Calculated properties

[HSE06+D3(BJ)] C16H6F4N2O2 in P21/c, #14, at 6 GPa (remark: doubtful: the cell isn't fully relaxed): calculated direct band gap = 1.676 eV, harmonic mean of the directional hole effective masses = 2.729 mₑ